NaMg4AlP4 in C2/m, monoclinic, gap: HSE06, wavelength: 589, thickness: 500
functional: r2SCAN with independent particles and HSE06's gap, at long wavelengths
long-wave refractive index by independent particles: 2.70
long-wave birefringence by independent particles: 0.082

SrCaTi2O6 in Pmc21, gap: HSE06, wavelength: 589, thickness: 500
functional: r2SCAN+rVV10 with independent particles and HSE06's gap, at long wavelengths
long-wave refractive index by independent particles: 2.21
long-wave birefringence by independent particles: 0.021

LiAgSn2Te3 in R3m, rhombohedral, gap: HSE06, wavelength: 589, thickness: 500
functional: r2SCAN with independent particles and HSE06's gap, at long wavelengths
long-wave refractive index by independent particles: 4.43
long-wave birefringence by independent particles: 0.339

NH4In2I3 in P3m1, trigonal, gap: HSE06, wavelength: 1064, thickness: 500
functional: r2SCAN with independent particles and HSE06's gap, at long wavelengths
long-wave refractive index by independent particles: 2.43
long-wave birefringence by independent particles: 0.031

ScAs2P3 in P21/m, monoclinic, gap: G0W0, wavelength: 1064, thickness: 500
functional: r2SCAN with independent particles and G0W0's gap, at long wavelengths
long-wave refractive index by independent particles: 3.85
long-wave birefringence by independent particles: 0.349

TiS2 in P-3m1, trigonal, gap: HSE06, wavelength: 589, thickness: 500
functional: r2SCAN with independent particles and HSE06's gap, at long wavelengths
long-wave refractive index by independent particles: 2.60
long-wave birefringence by independent particles: 0.893

AgNbMoO6 in P-421m, tetragonal, gap: HSE06, wavelength: 589, thickness: 500
functional: r2SCAN with independent particles and HSE06's gap, at long wavelengths
long-wave refractive index by independent particles: 2.39
long-wave birefringence by independent particles: 0.065

tetragonal zircon BiVO4, gap: own, wavelength: 589, thickness: 500
functional: r2SCAN with independent particles and r2SCAN's gap, at long wavelengths
long-wave refractive index by independent particles: 2.41
long-wave birefringence by independent particles: 0.282
expt.: BiVO4 (phase not stated): refractive index 2.45 (at 670 nm, mean index)